DFT results

Calculations on a vacancy–O defect pair (v_{N}–O_{N}) in wurtzite AlN [P6_3mc] (charge -1, Cs symmetry) with RPBE at r2SCAN's lattice yield a mean distance from O to 2 Al neighbours (for the defect's O) of 1.832 Å.